TiSi2 (titanium disilicide) (space group Fddd), self-supporting film (orientation (010), thickness 0.62 nm), a < b < c setting, 9 layers of atoms, top and bottom cleaved 0.72 Å beyond the next Ti layer to expose Si, top covered with an ordered array of 4.9 O adatoms per nm² by PBEsol on rescaled r2SCAN geometries (remark: not checked against measurements) -> adsorption energy per O atom (against ½ O2, negative if bound, without zero-point energy) -3.96 eV
CoSi (cobalt monosilicide) (space group P2_13), self-supporting film (orientation (111), thickness 0.76 nm), asymmetric 12-layer slab, Co-terminated top cut 0.71 Å above the underlying Si layer, ordered O adlayer of 3 atoms nm⁻² on top by RPBE on rescaled r2SCAN geometries (remark: not checked against measurements) -> adsorption energy per O atom (against ½ O2, negative if bound, without zero-point energy) -2.83 eV